Compound  Space group  System  Theory  Remark  Density of states within about 0.2 eV of the Fermi level [states/eV per atom]
cubic ScPtAgZn  F-43m, #216  (110) slab, 9.0 Å film  r²SCAN+rVV10+SOC  doubtful  0.435
hexagonal Zr3In  P6_3/mmc, #194  (0001) slab, 10.3 Å film  PBEsol  -  1.553